Calculated properties

With r2SCAN+rVV10, we obtain for CuBiHfS4 (Imma) a V/N of 22 Å³/atom.
Calculations on HfTaW4C4 (P2/m) with DFT-r2SCAN yield a V/N of 12 Å³/atom.
Calculations on Nb2TiSnS8 (P-1) (-1.5% uniaxial strain along [001]) with HSE06+D3(BJ) yield a V/N of 19 Å³/atom.
With r2SCAN+D3(BJ), we obtain for MgZnS2 (Pna2_1) (remark: doubtful: it includes the strain energy of another functional's geometry) a formation enthalpy of -1.4 eV/atom.